Crystal  Symmetry  Case  Method  Remark  Result
InGaN2  P3m1, no. 156  V(In)[0] defect, 36-atom supercell  PBE+D3(BJ)  -  cell spin magnetic moment 3 μ_B; highest spin magnetic moment among all atomic sites 0.824 μ_B
Au3PS3  R3c, no. 161  V(P)[0] defect, 28-atom supercell  GGA-PBE  doubtful: the moment doesn't fit the electron count, so bands are partly filled on this k-mesh  cell spin magnetic moment 1.222 μ_B; highest spin magnetic moment among all atomic sites 0.207 μ_B
SrSi6N8  Imm2, no. 44  C(N) defect (site 1 of 3), with 12.5% carbon  GGA-PBEsol  -  cell spin magnetic moment 1 μ_B; highest spin magnetic moment among all atomic sites 0.327 μ_B
MgCd2ZnS4  P3m1, no. 156  V(Zn)[0] defect, 32-atom supercell  r²SCAN  -  cell spin magnetic moment 1.999 μ_B; highest spin magnetic moment among all atomic sites 0.360 μ_B
Y2TaNbO8  C2, no. 5  V(Y)[0] defect (site 1 of 2), 24-atom supercell  DFT-LDA  -  cell spin magnetic moment 2.998 μ_B; highest spin magnetic moment among all atomic sites 0.612 μ_B
rhombohedral BiFeO3  R3c  neutral Fe vacancy, 30-atom cell  GGA-PBE  -  cell spin magnetic moment 0.000 μ_B; highest spin magnetic moment among all atomic sites 3.546 μ_B
PbTiO3  Pmm2, no. 25  N(O) defect (site 1 of 3), (100)-oriented, in-plane biaxial strain of +0.75%, 1 of 18 sites doped  GGA-PBE  -  cell spin magnetic moment 0.957 μ_B; highest spin magnetic moment among all atomic sites 0.349 μ_B
SnSSe  P3m1, no. 156  P(Se) defect (site 2 of 3), sublattice concentration 1/12  r2SCAN+D3(BJ)  doubtful: the moment doesn't fit the electron count, so bands are partly filled on this k-mesh  cell spin magnetic moment 0.778 μ_B; highest spin magnetic moment among all atomic sites 0.146 μ_B
In3Ga2P4As  Cm  Si substituting for P (site 2 of 4), 1 in 12  RPBE  doubtful  cell spin magnetic moment 0.003 μ_B; highest spin magnetic moment among all atomic sites 0.000 μ_B
GeSi2O6  C2  neutral Ge vacancy, 36-atom cell  PBE+D3  -  cell spin magnetic moment 3.999 μ_B; highest spin magnetic moment among all atomic sites 0.738 μ_B
WMoO4  P-6m2, no. 187  Bi(W) defect, sublattice concentration 1/4  GGA-PBE  doubtful  cell spin magnetic moment 0.000 μ_B; highest spin magnetic moment among all atomic sites 0.000 μ_B
MgZnO2  P3m1, no. 156  N(O) defect (next to 3 Mg and 1 Zn), sublattice concentration 1/18  PBEsol+U  -  cell spin magnetic moment 0.999 μ_B; highest spin magnetic moment among all atomic sites 0.430 μ_B
Pb2ZrTiO6  Pmm2, no. 25  Cl(O) defect (next to 2 Ti), sublattice concentration 1/24  DFT-LDA  doubtful  cell spin magnetic moment 0.002 μ_B; highest spin magnetic moment among all atomic sites 0.001 μ_B
Ge5Si  P63mc, no. 186  V(Ge)[0] defect (site 5 of 5), 48-atom supercell  GGA-PBE  doubtful  cell spin magnetic moment 0.222 μ_B; highest spin magnetic moment among all atomic sites 0.044 μ_B
WMo3S8  P-6m2, no. 187  Re(Mo) defect (site 2 of 2), sublattice concentration 1/12  PBE+D3(BJ)  doubtful  cell spin magnetic moment 0.500 μ_B; highest spin magnetic moment among all atomic sites 0.159 μ_B
zinc-blende TiC  F-43m, no. 216  B(C) defect, sublattice concentration 1/16  HSE03  doubtful  cell spin magnetic moment 0.495 μ_B; highest spin magnetic moment among all atomic sites 0.107 μ_B
B2NP  Cm, no. 8  V(P)[0] defect (site 2 of 3), 36-atom supercell  GGA-PBEsol  -  cell spin magnetic moment 0.999 μ_B; highest spin magnetic moment among all atomic sites 0.275 μ_B
CsLiMoO4  F-43m, no. 216  Pb(Li) defect, sublattice concentration 1/4  GGA-PBEsol  doubtful  cell spin magnetic moment 0.334 μ_B; highest spin magnetic moment among all atomic sites 0.027 μ_B
K4Cl3Br  R-3m, no. 166  V(Br)[0] defect, +1% equibiaxial strain in (0001) ∥ cubic {111}, supercell size: 32 atoms  GGA-PBEsol  doubtful  cell spin magnetic moment 0.997 μ_B
ScAlO3  Cm  Ti substituting for Sc (4-fold site), 16.7% Ti  GGA-PBEsol  -  cell spin magnetic moment 0.999 μ_B; highest spin magnetic moment among all atomic sites 0.535 μ_B
TaNb6P7  P-6m2, no. 187  V(P)[0] defect (site 4 of 4), 42-atom supercell  GGA-PBE  doubtful: the moment doesn't fit the electron count, so bands are partly filled on this k-mesh  cell spin magnetic moment 0.504 μ_B; highest spin magnetic moment among all atomic sites 0.031 μ_B
Al7AsSb6  R3m, no. 160  V(Al)[0] defect (site 3 of 7), 42-atom supercell  GGA-PBEsol  doubtful: it relaxed to a cell whose proportions differ from the given one's by over 8%  cell spin magnetic moment 1 μ_B; highest spin magnetic moment among all atomic sites 0.091 μ_B
In8Te3Se3S2  P3m1, no. 156  Si(In) defect (site 4 of 8), with 12.5% silicon  PBE0  doubtful  cell spin magnetic moment 0.250 μ_B; highest spin magnetic moment among all atomic sites 0.067 μ_B
sinoite (Si2N2O)  -  Cl(O) defect, sublattice concentration 1/6  GGA-PBE  -  cell spin magnetic moment 1 μ_B; highest spin magnetic moment among all atomic sites 0.216 μ_B